Simulation summary

Compound	Case	Functional	Remark	⟨q_Bader⟩ of μ_1-H₂O at the surface [e]
4-cation-layer unsupported (101) slab of anatase TiO₂ (space group I41/amd)	2×1 cell, with 5 H2O taken up on each face per 39 Å² cell	r²SCAN+rVV10	not checked against measurements	0.01